crystal, space group, case, method, specific surface energy [J/m²]
MgPrGe, "P4/nmm, #129", (110) slab, r2SCAN, 0.99
BaTiO3 (BTO), "P63/mmc, #194", (10-12) slab, r²SCAN+rVV10, 1.32
AgNi2Mg3La3, "P-62m, #189", "(21-30) slab, treated as non-magnetic", r2SCAN, 0.88
marcasite-type OsP2, Pnnm, (101) surface, r2SCAN, 1.78
Th2CN, "I41/amd, #141", (001) slab, PBE, 0.92
Au2ScYb, "Fm-3m, #225", (100) slab, r²SCAN+rVV10, 1.48
RhMoZr2, "Fm-3m, #225", (331) slab, r²SCAN+rVV10, 2.62
Co2YB2, "I4/mmm, #139", "(103) slab, treated as non-magnetic", r²SCAN+rVV10, 2.49